[MACE-MPA-0 (machine-learned potential)] Zn5S2SeTe2 (#22): energy relative to the Imm2 ordering = 3.325 meV/atom
[RPBE] gallium aluminum antimonide Ga2AlSb3 (#8) (remark: doubtful: it includes the strain energy of another functional's geometry): energy relative to the Imm2 ordering = -0.295 meV/atom
[MACE-MPA-0 (machine-learned potential)] BaSrRu2O6 (Pmma), Pmma order with 33% unlike pairs: energy relative to the Imm2 ordering = -4.165 meV/atom
[DFT (PBEsol)] scandium indium gallium nitride ScInGaN3 (#12) (remark: doubtful: it includes the strain energy of another functional's geometry): energy relative to the Imm2 ordering = -7.376 meV/atom
[optB88-vdW] Sr6SnGeO2 (Pmma), Pmma order with 33% unlike pairs (remark: doubtful: it includes the strain energy of another functional's geometry): energy relative to the Imm2 ordering = -1.285 meV/atom
[DFT (PBE)] Al3AsSb2 (Cm) (remark: doubtful: it includes the strain energy of another functional's geometry): energy relative to the Imm2 ordering = 7.890 meV/atom
[DFT (PBE)] lanthanum lutetium aluminum oxide LaLuAl2O6 (#51), Pmma order with 33% unlike pairs: energy relative to the Imm2 ordering = 6.824 meV/atom
[DFT (r2SCAN)] cadmium mercury zinc selenide CdHgZnSe3 (#21) (remark: doubtful: it includes the strain energy of another functional's geometry): energy relative to the Imm2 ordering = -0.307 meV/atom